r²SCAN+rVV10 gives the reaction O-H* + Hf(OiPr)4 → O-Hf(OiPr)3* + iPrOH (Hf(OiPr)4 = tetraisopropoxohafnium) at a full inhibitor layer of aniline (bound by aniline + OH* → C6H6N* + H2O; 4.2 per nm²) on amorphous HfO2 with 6.7 OH/nm² (1.19 nm² cell) (remark: a surface atom is drawn up, over an unknown barrier; an unconfirmed saddle; one patch of a glass that a learned potential made) a shorter reacting H-O distance at the transition state of 1.19 angstrom, a longer reacting H-O distance at the transition state of 1.24 angstrom, a shorter reacting Hf-O distance at the transition state of 2.13 angstrom and a longer reacting Hf-O distance at the transition state of 2.28 angstrom. r²SCAN+rVV10 predicts that the reaction O-H* + MoO2(acac)2 → O-MoO2(acac)* + Hacac (MoO2(acac)2 = bis(acetylacetonato)dioxomolybdenum) at a full inhibitor layer of bis(dimethylamino)dimethylsilane (bound by SiMe2(NMe2)2 + H* → SiC4H12N* + C2H7N; 1.8 per nm²) on amorphous Al2O3 with 7.2 OH/nm² (1.11 nm² cell) (remark: an unconfirmed saddle; one patch of a glass that a learned potential made; the slab has a lower form) has a shorter reacting H-O distance at the transition state of 0.97 angstrom, a longer reacting H-O distance at the transition state of 1.84 angstrom, a shortest of 3 reacting Mo–O distances in the TS geometry of 2.08 angstrom and a longest of the 3 reacting Mo–O distances at the transition state of 2.70 angstrom. r²SCAN+rVV10 predicts that the reaction [C4H10O3Si]H* + RuO4 → [C4H10O3Si]ORuO2(OH)* at a full inhibitor layer of butyltrihydroxysilane (bound by Si(nBu)(OH)3 → SiC4H11O3* + ½ H2; 5.6 per nm²) on clean TiN(100) (1.78 nm² cell) has a r‡(H–O) for the reacting atoms of 1.10 angstrom, a r‡(C–O) for the reacting atoms of 2.39 angstrom and a r‡(C–H) for the reacting atoms of 1.53 angstrom.